β-gallium oxide, pair made of a substitutional Li impurity at the Ga site and a substitutional Cl impurity at the O site (LiGa–ClO), energetically preferred configuration in each charge state by HSE06 (remark: not checked against measurements) => transition level ε(0/−) measured from the VBM 1.33 eV, pressure coefficient of the (0/-1) charge transition level with respect to the valence band edge -8 meV/GPa, pressure coefficient of E_C − ε(0/-1) 54 meV/GPa
ZrO2 [P42/nmc], interstitial W by HSE06 (remark: a lower state may be missing; spin-orbit coupling matters here, and is left out; less sure for a partly filled d or f shell; the host's gap may be too narrow; this method missed its lab check) => transition level ε(4+/2+) measured from the VBM 3.09 eV, transition level ε(4+/2+) measured down from the CBM 2.64 eV
h-boron nitride, substitutional Br impurity at the N site (BrN) by HSE06 (remark: the host's gap may be too narrow) => transition level ε(2+/+) measured from the VBM 2.05 eV, transition level ε(2+/+) measured down from the CBM 3.47 eV, transition level ε(+/0) measured from the VBM 2.33 eV, transition level ε(+/0) measured down from the CBM 3.19 eV, transition level ε(0/2−) measured from the VBM 4.87 eV, transition level ε(0/2−) measured down from the CBM 0.65 eV
Cd dissolved interstitially in a-SiCN:H with 39% H, energetically preferred site of each cell, arithmetic mean over cells by PBEsol on r²SCAN geometries (remark: not checked against measurements; the glass is a bond-switching model) => transition level ε(2+/0) measured from the VBM 0.63 eV
substitutional Mo on the Te site in freestanding 2H-MoTe2 monolayer by r²SCAN+rVV10 (remark: such values missed their lab check) => transition level ε(0/−) measured from the VBM 0.85 eV, transition level ε(0/−) measured down from the CBM 0.32 eV, Fermi-level position of the 0/-1 charge-state transition, with the vacuum level as zero -4.22 eV, transition level ε(−/2−) measured from the VBM 1.67 eV, transition level ε(−/2−) measured down from the CBM -0.50 eV, Fermi-level position of the -1/-2 charge-state transition, with the vacuum level as zero -3.40 eV
extra Zn atom in porous organosilicate dielectric (SiCOH) with 2 CH3 : 3 Si, energetically preferred site of each cell, arithmetic mean over cells by r²SCAN+rVV10 on r²SCAN geometries (remark: not checked against measurements; the glass is a bond-switching model) => transition level ε(2+/+) measured from the VBM 1.99 eV, transition level ε(+/0) measured from the VBM 2.11 eV
HfZrO4 [Pc], Pt on Hf's site, an ordered alloy, in its lowest form at each charge by HSE06 (remark: not checked against measurements) => transition level ε(+/0) measured from the VBM 1.04 eV, pressure coefficient of the (+1/0) charge transition level with respect to the valence band edge -6 meV/GPa, pressure coefficient of E_C − ε(+1/0) 16 meV/GPa
diamond cubic silicon, pair made of interstitial F and Sb at a substitutional site (F_i–Sb_Si), energetically preferred configuration in each charge state by DD-r²SCAN (remark: the pair may not be bound) => transition level ε(2+/0) measured from the VBM 0.15 eV, pressure coefficient of the (+2/0) charge transition level with respect to the valence band edge -20 meV/GPa, pressure coefficient of E_C − ε(+2/0) 3 meV/GPa